Task: estimate the ωB97M-V//r2SCAN+rVV10 result for the reaction Hf(C2H5)3* + F* → Hf vacancy + HfF(C2H5)3(g) at a top Hf atom (originally bonded to 5 F and 1 O) on amorphous HfO₂ film surface carrying 6.7 fluorine atoms per nm² (A = 1.19 nm² per surface cell) (remark: not checked against measurements; one patch of a glass that a learned potential made; the surface is metastable, as it has a lower form).
Answer: ΔE_des of the etch product 4.10 eV